## orthorhombic Pd3PtSi2 (space group No. 26)
DFT-r2SCAN results
ρλ along the worst axis: 33.5 ×10⁻¹⁶ Ω m²

## monoclinic Rb3GdP2S8 (space group No. 4)
r²SCAN+rVV10 results
convex hull distance ΔE_hull: 0.0 meV atom⁻¹
cohesion energy: 4.01 eV per atom
density: 3.31 g/cm3